{"formula": "TiCu3", "sg": "No. 59", "case": "(100) facet, d_slab = 8.5 Å", "xc": "r2SCAN+D3(BJ)", "γ_surf [J/m²]": 2.5}
{"formula": "LaCo2Ga5", "sg": "Immm", "case": "(100) surface, 9.9 Å film", "xc": "DFT (LDA)", "remark": "doubtful: it includes the strain energy of another functional's geometry", "γ_surf [J/m²]": 1.5}
{"formula": "CrAl", "sg": "Imma", "case": "(110) surface, 6.1 Å film", "xc": "PBEsol+SOC", "remark": "doubtful", "γ_surf [J/m²]": 2.5}
{"formula": "Fe4ZnGa", "sg": "No. 12", "case": "(010) facet, d_slab = 6.0 Å", "xc": "DFT-r2SCAN", "γ_surf [J/m²]": 2.0}
{"formula": "La4Sc", "sg": "No. 139", "case": "(101) facet, d_slab = 3.6 Å", "xc": "PET-OMat-S (machine-learned potential)", "γ_surf [J/m²]": 0.9}
{"formula": "Au4Ag5", "sg": "No. 139", "case": "(110) facet, d_slab = 12.2 Å", "xc": "WC", "remark": "doubtful: it includes the strain energy of another functional's geometry", "γ_surf [J/m²]": 1.2}
{"formula": "TlHgCl3", "sg": "No. 62", "case": "(010) facet, d_slab = 6.4 Å", "xc": "PET-MAD-S 1.6 (machine-learned potential)", "γ_surf [J/m²]": 0.1}
{"formula": "TiTaMoCo", "sg": "No. 216", "case": "(110) facet, d_slab = 4.3 Å", "xc": "DFT-r2SCAN", "γ_surf [J/m²]": 2.5}
{"formula": "LiTiTe2", "sg": "No. 164", "case": "(10-10) facet, d_slab = 10.1 Å", "xc": "BEEF-vdW", "remark": "doubtful: it includes the strain energy of another functional's geometry", "γ_surf [J/m²]": 0.4}
{"formula": "W2Pt4Ni3", "sg": "No. 12", "case": "(001) facet, d_slab = 15.1 Å", "xc": "DFT-HSE06", "remark": "doubtful: it includes the strain energy of another functional's geometry", "γ_surf [J/m²]": 2.5}
{"formula": "AuCu4", "sg": "No. 71", "case": "(010) facet, d_slab = 7.1 Å", "xc": "DFT-r2SCAN", "γ_surf [J/m²]": 1.5, "lab value": "Cu0.8Au0.2 (alloy): mean surface energy = 1.16 J/m² (1123 K)"}
{"formula": "CaCo2As2", "sg": "P4/nmm", "case": "(100) surface, 8.1 Å film", "xc": "DFT-PBEsol", "γ_surf [J/m²]": 1.1}
{"formula": "CdHgSeTe", "sg": "No. 160", "case": "(11-20) facet, d_slab = 8.9 Å", "xc": "DFT-r2SCAN", "γ_surf [J/m²]": 0.2}
{"formula": "CaPt2", "sg": "P63/mmc", "case": "(10-10) surface, 9.3 Å film", "xc": "SevenNet-l3i5 (machine-learned potential)", "γ_surf [J/m²]": 1.0}
{"formula": "Co2AgCu", "sg": "No. 139", "case": "(100) facet, d_slab = 7.1 Å", "xc": "HISS", "remark": "doubtful: it includes the strain energy of another functional's geometry", "γ_surf [J/m²]": 1.0}
{"formula": "Ca2Rh", "sg": "I4/mcm", "case": "(101) surface, 9.2 Å film", "xc": "DFT-r2SCAN", "γ_surf [J/m²]": 0.7}